Simulation summary

At the PBEsol level, TlAlSe2 in I4/mcm shows a formation enthalpy of -0.7 eV/atom.

At the r²SCAN+rVV10 level, intermetallic MgSc3Ni2 in P4/mmm, No. 123 shows a DOS near E_F (about ±0.4 eV) of 0.708 states/eV per atom.

According to mTASK, a (001) slab of Y5InTe4 (yttrium indium telluride) in I4/m, No. 87 (d_slab = 9.1 Å) has a DOS near E_F (about ±0.2 eV) of 0.304 states/eV per atom.

According to HSE06, the (11-20) surface of AgCu3Al2 in P3m1 (4.1 Å film) has a DOS near E_F (about ±0.2 eV) of 0.415 states/eV per atom.

At the HISS+SOC level, the (110) surface of Ba4Bi2S in C2/m (8.9 Å film) shows an IP of 2.9 eV.

According to WC, the (100) surface of ZrNbNO3 in P21 (5.0 Å film) has an electron affinity of 4.4 eV.

According to r2SCAN, SrPd4In6 in I-42m has an average volume per atom of 23 A^3/atom.

According to r²SCAN+D3(BJ), a phosphorus dopant on a selenium site (site 5 of 5) in HfPt2SSe5 in P3m1, No. 156 (sublattice concentration 1/20) has a calculated largest eigenvalue gap in the neighborhood of the Fermi level of 0.340 eV and a calculated energy of the lowest unoccupied state relative to the highest occupied state of 0.000 eV.